Computed values

| Compound | Symmetry | System | Functional | D(E) averaged from about 0.4 eV below to about 0.4 eV above EF [states/eV per atom] |
|---|---|---|---|---|
| AlBNSb | No. 160 | neutral B monovacancy, supercell of 28 atoms | DFT (PBE) | 0.124 |